{"formula": "Ta4C2PS", "sg": "P-6m2, no. 187", "case": "at the lattice parameters of V4C2PS", "xc": "r2SCAN", "density of states within about 0.2 eV of the Fermi energy [states/eV per atom]": 0.313}
{"formula": "Fe6ZnSi", "sg": "P4/mmm, no. 123", "case": "at the lattice parameters of Fe6SnSi", "xc": "r2SCAN", "remark": "doubtful: it relaxed to a cell whose proportions differ from the given one's by over 8%", "density of states within about 0.2 eV of the Fermi energy [states/eV per atom]": 0.567, "spin polarization ratio near the Fermi energy [%]": -34.41, "highest spin magnetic moment among all atomic sites [Bohr magnetons]": 2.741}
{"formula": "YPd2Al3", "sg": "P6/mmm, no. 191", "case": "+3% (10-10) biaxial strain", "xc": "r2SCAN", "density of states within about 0.2 eV of the Fermi energy [states/eV per atom]": 0.389, "elastic strain energy [meV atom⁻¹]": 23.68, "mean in-plane normal stress in the tension-positive convention [GPa]": 6.883}
{"formula": "HfAg2In", "sg": "P2/m, no. 10", "xc": "HSE06", "density of states within about 0.2 eV of the Fermi energy [states/eV per atom]": 0.340, "mean magnitude of the group velocity on the Fermi surface [10⁵ m/s]": 6.535}